First-principles data

ordered SnS0.75Se0.5Te0.75 (Cm) was studied in MS-PBEl, where its density of states N(E) averaged over approximately E_F ± 0.4 eV equals 0.191 states/eV per atom.
Ba4SnS5 (I4/m) was studied in vdW-DF2, where its ΔH_f equals -2.21 eV per atom.
The neutral Cu_i defect in MoTe8TiW2 (Pmm2) (24-atom host supercell) was studied in r2SCAN+rVV10, where its density of states N(E) averaged over approximately E_F ± 0.4 eV equals 0.286 states/eV per atom.
a (100)-oriented Au4InPd surface (C2/m) (t_film = 17.4 Å) was studied in HSE, where its density of states N(E) averaged over approximately E_F ± 0.2 eV equals 0.288 states/eV per atom.
Within rev-vdW-DF2, ordered BiSbSTe1.5Se0.5 (Cm) is found to have a cell volume per atom of 30.0 Å^3/atom.
Within GGA-PBEsol, the Co_Ni defect (12-fold site) in Ni5SiTi (P4/mmm) (substituted fraction x = 1/20) is found to have a substitution energy of 0.00 eV.
The Sb_Te defect (site 3 of 4) in Cd5MgSe2Te4 (P3m1) (substituted fraction x = 1/12) was studied in r²SCAN, where its length of lattice vector a equals 4.513 Å, its lattice parameter c equals 22.32 Å, its average of the 4 shortest interatomic distances from the doping site equals 2.765 Å and its ΔV_atom/V_atom equals -0.012 %.
La4O4S3Se (Cm) was studied in HSE06@PBE, where its calculated energy band gap equals 2.00 eV.
Within GGA-PBEsol, the neutral Cr_As defect in As2BaCrNi (I-4m2) (vs. pure elements, 25 atoms/cell) (remark: doubtful) is found to have a ΔE_f of 3.79 eV.
The neutral H_i defect in Ge3Ir4La2Zn (P-4m2) (vs. pure elements, 30 atoms/cell) was studied in r2SCAN+SOC (remark: doubtful: it includes the strain energy of another functional's geometry), where its ΔE_f equals 0.10 eV.
Al substituting for Au in Nb3AuN (R-3m) (1 in 7) was studied in HSE, where its substitution energy equals -0.04 eV.
Within vdW-DF2, the neutral Co_i defect in BaCoO8S2 (C2/m) (36-atom host supercell) is found to have a net μ_spin per cell of 10 μ_B and a largest on-site spin moment of 2.370 μ_B.
The S_Ge defect in zinc-blende Si0.5Ge0.5 (substituted fraction x = 1/27) was studied in GGA-PBEsol (remark: doubtful), where its substitution energy equals 0.99 eV.
Within SOGGA, the Pt_Ir defect in Al6CoCu2Ir (P3m1) (substituted fraction x = 1/4) (remark: doubtful: it includes the strain energy of another functional's geometry) is found to have a substitution energy of -0.39 eV.
Within PET-OMat-S (machine-learned potential), the neutral V_Ge defect (site 1 of 3) in Ge4Ir3La2Zn (C222) (vs. pure elements, 30 atoms/cell) is found to have a ΔE_f of 1.80 eV.
Within HISS, a (001)-oriented CoRh8 surface (I4/mmm) (t_film = 7.5 Å) (remark: not the ground state) is found to have a calculated energy band gap of 0.00 eV.
Within GGA-PBEsol, a (11-20)-oriented AgCuSr surface (P-6m2) (t_film = 8.9 Å) is found to have a WF of 3.30 eV.
Within GGA-PBEsol, a neutral Ir vacancy (5-fold site) in La2TiIr3Si4 (P-4m2) (30-atom cell, from the pure elements) is found to have a ΔE_f of 2.36 eV.
Within r²SCAN, a neutral In vacancy (next to 3 N and 1 P) in In4Al2N3P3 (Cm) (36-atom cell) is found to have a density of states N(E) averaged over approximately E_F ± 0.4 eV of 0.246 states/eV per atom.
Within r²SCAN, a (001)-cut slab of Ga5Ir6Ni (slab thickness ca. 13 Å, Miller indices {110} in the underlying cubic lattice, Cd substitution at the outermost Ga positions) (remark: doubtful) is found to have a WF of 4.82 eV.
MoNb4S10 (R3m) was studied in vdW-DF3-opt1, where its density of states N(E) averaged over approximately E_F ± 0.4 eV equals 0.588 states/eV per atom.
Chevrel-phase Mo6S8Sr was studied in r²SCAN, where its ρ_calc equals 5.276 g/cm^3, its mean nearest-neighbour distance equals 2.449 Å and its average nearest-neighbor distance around Mo (CN = 9) equals 2.572 Å.
Within HSE, Au2Sc3Zn4 (C2/m) is found to have a density of states N(E) averaged over approximately E_F ± 0.4 eV of 0.391 states/eV per atom.
RbVN2 (Fd-3m) was studied in r2SCAN+D3(BJ), where its ΔH_f equals -0.96 eV per atom.
ordered W0.25Mo0.75S1.75Te0.25 (Pm) was studied in DD-RSH-CAM, where its calculated maximum gap around the Fermi energy equals 1.033 eV and its calculated HOMO-LUMO gap equals 1.033 eV.
a (010)-oriented double perovskite O6SbScSr2 surface (P21/c) (t_film = 11.4 Å) was studied in r²SCAN, where its surface energy per unit area equals 1.50 J m⁻².
Within r²SCAN, the neutral Y_In defect (site 2 of 2) in Br6In2KY (R3) (vs. pure elements, 30 atoms/cell) is found to have a ΔE_f of -0.21 eV.
Within MS0, the neutral B_i defect in CaIn3 (P63/mmc) (supercell of 24 atoms, under calcium-rich conditions) (remark: doubtful: it includes the strain energy of another functional's geometry) is found to have a ΔE_f of 2.24 eV.
The neutral V_O defect (site 1 of 4) in Cu2H2NaO10Se2 (C2/m) (34-atom host supercell) was studied in r²SCAN (remark: doubtful), where its net μ_spin per cell equals 1.996 μ_B.
Within r²SCAN, a (110)-oriented Au3GaMg4 surface (P4/mmm) (t_film = 4.6 Å) is found to have a WF of 3.96 eV.
Within r²SCAN, Th3N4 (trithorium tetranitride) (R-3m) is found to have a length of lattice vector a of 3.874 Å and a lattice parameter c of 27.47 Å. Measurements on Th3N4 (R-3m) find a = 3.871, c = 27.385 Å (Al4C3 type, 298 K, X-ray powder diffraction).
Within HSE06+D3, the F_Cl defect (site 2 of 3) in Cl3H2ILa2 (P3m1) (substituted fraction x = 1/12) is found to have a length of lattice vector a of 4.057 Å, a lattice parameter c of 13.86 Å, an average of the 6 shortest interatomic distances from the doping site of 2.566 Å and a ΔV_atom/V_atom of -1.107 %.